Simulation summary

orthorhombic La2Rh3PtP4 in C222, ruthenium incorporated on the rhodium sublattice (4-fold site), 1 in 9; GGA-PBEsol; density of states within about 0.4 eV of the Fermi level: 0.475 states/eV per atom
MgZr2Pt2 in P4/mbm, neutral H interstitial, 30-atom cell; r²SCAN; density of states within about 0.4 eV of the Fermi level: 0.586 states/eV per atom
hexagonal MgCr6P4 in P-6m2, neutral antisite magnesium on the chromium sublattice (11-fold site), 33-atom cell; HISS; density of states within about 0.4 eV of the Fermi level: 0.217 states/eV per atom; spin polarisation near the Fermi level: -77.36 %; net spin moment of the cell: 34 μB; largest spin moment on one atom: 2.446 μB
tetragonal Pd2AgCu5 in I4/mmm; HSE12; density of states within about 0.4 eV of the Fermi level: 0.213 states/eV per atom
TaPtTe5 in P21/m; r2SCAN+D3(BJ); density of states within about 0.4 eV of the Fermi level: 0.254 states/eV per atom
rhombohedral ordered Ta1.5Nb1.5Pd in R32; mBEEF; density of states within about 0.4 eV of the Fermi level: 1.020 states/eV per atom
hexagonal VNi3 in P6_3/mmc; mBEEF; density of states within about 0.4 eV of the Fermi level: 0.826 states/eV per atom
monoclinic InTiO2 in C2/m; DFT-LDA; density of states within about 0.4 eV of the Fermi level: 0.815 states/eV per atom
triclinic BaAg3Sb2 in P-1, neutral interstitial nitrogen, 24-atom cell; HSE; density of states within about 0.4 eV of the Fermi level: 0.167 states/eV per atom
trigonal W3VS5Se3 in P3m1, neutral missing selenium atom (site 3 of 3), 36-atom cell; r²SCAN; density of states within about 0.4 eV of the Fermi level: 0.100 states/eV per atom; spin polarisation near the Fermi level: -42.98 %; net spin moment of the cell: 2.89 μB; largest spin moment on one atom: 0.967 μB
hexagonal WAl5 in P6_322, rhenium incorporated on the aluminum sublattice (site 2 of 3), 10% Re; HSE; density of states within about 0.4 eV of the Fermi level: 0.260 states/eV per atom
rhombohedral TaMo6 in R-3; HSE; density of states within about 0.4 eV of the Fermi level: 0.407 states/eV per atom